Calculated properties

ωB97M-V/SMD//B3LYP-D4 with no outer waters run on [Mn(NO3)2(H2O)4] dissolved in water, pentagonal bipyramidal, sextet, ligand bound by 3 O; ligand, in any protonation state: nitrate finished: IAO net charge q(Mn) = 1.46 e, IAO fragment charge averaged over the NO3 ligands = -0.86 e, average net charge per water ligand from IAO population analysis = 0.07 e, partial charge on the most positive H atom from intrinsic atomic orbital analysis = 0.435 e, spin density condensed to the manganese atom = 4.81